Computed values

1. SnSi2O6 [C222, #21], ε_[010] = +2%, uniaxial: HSE06@PBE calculated minimum direct band gap 5.115 eV
2. HfSi3O8 [Fmm2, #42], at p = 6 GPa: PBEsol calculated minimum direct band gap 5.035 eV